DFT results

MgCd2S3 (space group #44) by PBEsol → harmonic average of the effective mass of holes over crystal directions 0.443 mₑ
MgSnS2 (space group #129), 6 GPa by r2SCAN+rVV10 → harmonic average of the effective mass of holes over crystal directions 0.654 mₑ
Hf3S5Se, two-dimensional crystal by LDA → harmonic average of the effective mass of holes over crystal directions 0.221 mₑ
InBN2 (space group Amm2) by rev-vdW-DF2 (remark: doubtful) → harmonic average of the effective mass of holes over crystal directions 0.277 mₑ
KLaZr2O6 (space group #123) by PBE (remark: doubtful) → harmonic average of the effective mass of holes over crystal directions 1.624 mₑ
Sn2S3Se (space group P3m1) by PBE+D3(BJ) (remark: doubtful: the gap is so narrow that the bands may be inverted) → harmonic average of the effective mass of holes over crystal directions 0.576 mₑ
ScInN2 (space group #166) by LDA → harmonic average of the effective mass of holes over crystal directions 0.397 mₑ, shear modulus (VRH average) 116.1 GPa, isotropic Young's modulus in the Voigt–Reuss–Hill (VRH) scheme 293.9 GPa, elastic modulus C11 409.2 GPa, elastic modulus C12 123.3 GPa
AlBNAs (space group #187), biaxially strained by +1% in the (0001) plane, cell otherwise fixed by LDA (VWN) (remark: doubtful) → harmonic average of the effective mass of holes over crystal directions 1.002 mₑ